First-principles data

A Zn atom (bonded to 3 O and 1 H; to 4 O without the defect; 1.77 Å from the defect) at an O vacancy holding two H (charge +2; as one H on metal and a hydroxyl; the missing O was bonded to 2 In, 1 Ga and 1 Zn; nearest metals Ga at 1.7 Å, Zn at 2.0 Å, In at 2.6 Å, In at 2.9 Å and Ga at 3.1 Å) in low-density a-InGaZnO4 model with ρ = 5.53 g·cm⁻³ was studied in HSE06 on r²SCAN geometries (remark: such values missed their lab check; a learned potential made the glass), where its electric quadrupole interaction constant C_Q(⁶⁷Zn) equals -25.5 MHz.